crystal	space group	case	functional	remark	result
Ca$_4$Zr$_3$O$_{10}$ in the Ruddlesden-Popper structure	-	(001) film at +2% biaxial strain, space group Pc	HSE06 on r²SCAN+rVV10 geometries	not checked against measurements; the Ruddlesden-Popper cell can't hold tilts that may lower it	calculated E$_g$ 5.5 eV
gaseous BH2(NCO)	-	name: (isocyanato)borane	binary-encounter-Bethe (BEB) theory on Hartree-Fock orbitals with an ωB97M-V threshold	this method missed its lab check	peak total electron-impact ionisation cross-section 6.42 Å²
five-coordinate site of α-AlF$_3$(01$\bar{1}$2)	-	ligand transfer F* + AlH(CH3)2 → H* + AlF(CH3)2, which hands H to a top Al atom (originally bonded to 5 F), 1.92 nm² slab cell	rev-vdW-DF2//r²SCAN+rVV10	r2SCAN+rVV10 missed its lab check on barriers; a lower path may exist; the saddle may be that of another motion	ΔE‡ relative to the adsorbed state 2.05 eV; TS energy relative to separated reactants -0.22 eV; E$_a$,rev (from the adsorbed products) 1.70 eV; overall barrier height with desorption, max(E$_j$ − E$_i$) for state j after state i 2.52 eV
O-vacancy defect near the interface between Al$_2$O$_3$ and In$_{0.5}$Ga$_{0.5}$As(110)	-	2.3 Å into the amorphous Al2O3 from interface 1, the upper (110) face of In0.5Ga0.5As against Al2O3, total charge +1, reaction: H in the O vacancy → the vacancy + H on a nearby anion	HISS	one path at one site in one model; not checked against measurements	activation energy of the forward reaction 2.32 eV; backward barrier 1.18 eV; reaction energy, ΔE 1.14 eV
HfZrO4	Pc	La on Hf's site next to Ti on Hf's site, polar orthorhombic phase, Hf and Zr in alternate (001) planes, charge -1, atom: Ti with 7 O at 1.81 to 2.58 Å, part of the defect	r²SCAN ΔSCF	such values missed their lab check, which had only other elements	Ti 2p core-level shift with respect to Ti_Hf in the 0 charge state -0.32 eV; initial-state component of the Ti 2p XPS chemical shift, referenced to titanium substituting for hafnium in the 0 charge state -0.44 eV; final-state relaxation contribution to the Ti 2p BE shift (reference: Ti on the Hf sublattice at charge 0) 0.12 eV
solid Ga2(C6H14NO)2(Me)4 (C6H14NO has SMILES CC(C)N([O-])C(C)C)	-	molecular crystal, P$\bar{1}$, Z = 1 per primitive cell, hypothetical packing taken from the Al analogue	PBE0-D4//rev-vdW-DF2	the same calculation in rev-vdW-DF2 missed its lab check on differences between like compounds; melting and decomposition are ignored; this method overstates metal-organics' vapor pressures, on average over tenfold	common logarithm of the equilibrium vapor pressure in Pa at 25 °C -1.0; common logarithm of the equilibrium vapor pressure in Pa at 100 °C 2.7; common logarithm of the equilibrium vapor pressure in Pa at 150 °C 4.5; common logarithm of the equilibrium vapor pressure in Pa at 200 °C 5.9; T$_{sub}$(P$_{vap}$ = 1 Torr) 359 K
W	Pm$\bar{3}$n	bound vacancy–phosphorus pair, preferred of the inequivalent W sites, P surrounded by 10 W, including vacancy formation, P from PH$_3$ with evolution of H$_2$	PBEsol on rescaled r²SCAN geometries	not checked against measurements	solution energy E$_{sol}$ excluding zero-point energy 0.62 eV; impurity solution energy after r2SCAN zero-point correction 0.43 eV
rutile MgF2	P42/mnm	interstitial Au, with the pure elements as reservoirs	rev-vdW-DF2 with HSE06 band edges	a lower state may be missing; not checked against measurements	midgap formation energy 6.22 eV; defect charge state q (E$_F$ at midgap) 1 e
InMe3 adsorbed on Si(100)-(2×1), with one Br on each dimer atom	-	molecularly adsorbed at 0.85 per nm²	r²SCAN+rVV10	at best metastable, as a reacted form is lower in r2SCAN+rVV10	net Bader charge of the adsorbate -0.02 e; E$_{vac}$(after adsorption) − E$_{vac}$(before adsorption) 0.15 eV
C	Fd$\bar{3}$m	substitutional Au, charge +1, spin 1, about C3v symmetry, nucleus: C with 3 C at 1.49 to 1.51 Å and 1 Au at 1.90 Å, 1.9 Å from the atom with the most spin, mean of 3 alike	r²SCAN on HSE06 geometries	in a test radical the isotropic part was over 25% off the all-electron value	A$_{iso}$(¹³C) 35.5 MHz; dipolar ¹³C hyperfine coupling constant T (A∥ = a$_{iso}$ + 2T) 21.9 MHz
the gas-phase dissociative electron attachment e⁻ + Mo(CO)5(NMe3) → Mo(CO)5⁻ + NMe3	-	-	PBE0-D3(BJ)//ωB97X-D3(BJ)	not checked against measurements	0 K thermochemical threshold energy -0.70 eV
amorphous Ga-Zn oxide (Ga:Zn = 2:1)	-	Zn atom (with a share of the trapped electrons; neighbours O at 1.99 and 2.04 Å; nearest metal Zn at 2.38 Å; 2.75 Å from the defect) at interstitial H (charge -1; as a hydroxyl; nearest metals Ga at 2.4 Å, Zn at 2.6 Å, Zn at 2.7 Å, Zn at 3.1 Å and Ga at 3.2 Å)	LAK on r²SCAN geometries	such values missed their lab check; a learned potential made the glass; metals trap two of the electrons	zinc-67 quadrupolar coupling C_Q 38.3 MHz; EFG tensor asymmetry 0.39
a-GaZnO (Ga:Zn = 5:1)	-	O atom (bonded to 3 Ga at 1.82 to 2.01 Å), pristine, quenched model 7	HSE06 on r²SCAN geometries	such values missed their lab check; a learned potential made the glass	¹⁷O quadrupolar coupling constant C_Q 5.25 MHz
α-Al$_2$O$_3$	-	complex of Zr on the Al site and Zr on the Al site, lowest-energy configuration for each charge state	r²SCAN	the spin is unsure; not checked against measurements	algebraically smallest eigenvalue of P$_{ij}$, the elastic dipole tensor, in the 0 charge state (positive if the crystal expands) 27.2 eV; median of the three elastic dipole tensor eigenvalues for the defect with charge 0 (positive when the crystal tends to expand) 42.8 eV; elastic dipole tensor, max. principal value (q = 0, > 0 for expansion) 42.8 eV
amorphous In-Ga-Zn oxide (In:Ga:Zn = 3:1:2)	-	O atom (bonded to 2 In, 1 Ga and 1 Zn; 3.14 Å from the defect) at interstitial H (charge -1; as a hydroxyl; nearest metals Zn at 2.4 Å, Zn at 2.5 Å, Ga at 2.9 Å, Ga at 3.2 Å and In at 3.3 Å)	LAK on r²SCAN geometries	such values missed their lab check; a learned potential made the glass; it may ionize in a larger cell; metals trap two of the electrons, and in HSE06 such forms are almost never as stable as charge +1; includes a lasting rearrangement of the glass	¹⁷O quadrupolar coupling constant C_Q -2.28 MHz
a-InGaZnO (In:Ga:Zn = 1:1:2)	-	O atom (bonded to 3 In and 1 Ga; to 3 In and 1 Zn without the defect; 3.61 Å from the defect) at an O vacancy holding one H (charge -1; as H on metal; the missing O was bonded to 1 In, 1 Ga and 2 Zn; nearest metals In at 1.7 Å, Zn at 2.1 Å, Zn at 2.2 Å, Ga at 2.6 Å and Ga at 3.5 Å)	r²SCAN	not checked against measurements; a learned potential made the glass; metals trap two of the electrons, and in HSE06 such forms are almost never as stable as charge +1; without the cell's charged background, about 0.2 eV higher per unit of positive charge; with the core hole its sign may differ	initial-state O 1s core-level binding energy shift relative to the O average in the defect-free film -0.05 eV; initial-state oxygen 1s core-electron binding energy minus that of the same atom without the defect -0.29 eV
a-InZnO (In:Zn = 1:1)	-	O atom (bonded to 3 In and 1 Zn; 2.95 Å from the defect) at interstitial H (charge -1; as H on metal; nearest metals Zn at 1.6 Å, In at 2.0 Å, In at 2.7 Å, Zn at 2.7 Å and Zn at 2.8 Å)	LAK on r²SCAN geometries	such values missed their lab check; a learned potential made the glass; usually not the lowest form at this charge; includes a lasting rearrangement of the glass	¹⁷O quadrupolar coupling constant C_Q -2.20 MHz
protolytic elimination of HF from WClF$_5$ + HCl to form WCl$_2$F$_4$ in the gas phase	-	-	ωB97M-V//ωB97X-D3(BJ)	this method missed its lab check on transition metals' reaction enthalpies	ΔH$_{rxn}$ at 298 K 38.8 kJ mol⁻¹; Gibbs free energy of reaction at 100 °C and 1 bar 42.1 kJ mol⁻¹; Gibbs free energy of reaction at 200 °C and 1 bar 43.0 kJ mol⁻¹; Gibbs free energy of reaction at 300 °C and 1 bar 43.9 kJ mol⁻¹; Gibbs free energy of reaction at 400 °C and 1 bar 44.9 kJ mol⁻¹
wurtzite GaN with 16.7% Ca and 16.7% Ti on the cation sublattice	-	(0001) film, +2% biaxial strain, Ga$_{32}$Ca$_8$Ti$_8$N$_{48}$ SQS cell, homogeneous polarization switching via the h-BN-like structure	r²SCAN	not checked against measurements	ferroelectric switching energy barrier 291.9 meV per formula unit; total energy change on polarization reversal with the dopant configuration frozen 2.7 meV per formula unit; P$_s$ along c (ΔP/2) 111.9 μC cm⁻²
the gas-phase insertion Ta(CH3)3Cl2 + GeH2 → Ta(GeH2CH3)(CH3)2Cl2	-	-	PBE0-D3(BJ)//ωB97X-D3(BJ)	the same calculation in ωB97M-V missed its lab check on activation energies; part of the path wasn't followed, so the barrier may be higher	singlet TS enthalpy at 298 K with respect to the isolated reactants -18.8 kJ mol⁻¹
a-InGaZnO (In:Ga:Zn = 2:1:3)	-	O atom (neighbours Zn at 1.85 Å (which has 4 O), Zn at 1.91 Å (4 O), Zn at 1.94 Å (4 O); 3.01 Å from the defect) at an O vacancy holding one H (charge -1; as H on metal; the missing O was bonded to 2 In, 1 Ga and 1 Zn; nearest metals In at 2.0 Å, In at 2.2 Å, Zn at 2.5 Å, Ga at 3.0 Å and Zn at 3.1 Å)	r²SCAN	not checked against measurements; a learned potential made the glass; metals trap two of the electrons, and in HSE06 such forms are almost never as stable as charge +1; without the cell's charged background, about 0.2 eV higher per unit of positive charge; with the core hole its sign may differ	initial-state O 1s core-level binding energy shift relative to the O average in the defect-free film -0.59 eV; initial-state oxygen 1s core-electron binding energy minus that of the same atom without the defect -0.46 eV
Zn solute at the Σ9(221)[1$\bar{1}$0] STGB in fcc Rh	-	one impurity atom per 0.87 nm²	GGA-PBEsol	only its sign in r2SCAN was checked against measurements	Δ(2γ_int) per solute atom in the Rice-Wang model, solute at its most stable site on either fracture surface (negative = embrittling) -0.82 eV
ligand exchange reaction [Cd(C$_3$H$_4$N$_2$)(H$_2$O)$_5$]²⁺ + C$_3$H$_4$N$_2$ → [Cd(C$_3$H$_4$N$_2$)$_2$(H$_2$O)$_4$]²⁺ + H$_2$O in water	-	ligand, in any protonation state: imidazole	ωB97M-V/SMD//B3LYP-D4 with 12 explicit outer waters	this method missed its lab check; the method's mean absolute error on like measurements is 2.5 log units	log K for binding at 25 °C 2.2; standard-state reaction Gibbs free energy (25 °C) -12.6 kJ mol⁻¹
threefold-coordinated Ga atom with one dangling bond and three N neighbours, near the interface between SiO$_2$ and the polar faces of GaN	-	0.7 Å into the GaN from interface 1, the Ga face, (0001), of GaN against SiO2, total charge 0, reaction: among the atoms of Ga-H + NH3, a step that breaks Ga-H and N-H and forms Ga-N and H-H	HSE	one path at one site in one model; not checked against measurements	initial-state energy E$_{IS}$ referenced to the isolated neutral passivated dangling bond and NH$_3$(g) -1.34 eV; final-state energy E$_{FS}$ measured from the neutral passivated site and gas-phase NH$_3$ at infinite separation -0.07 eV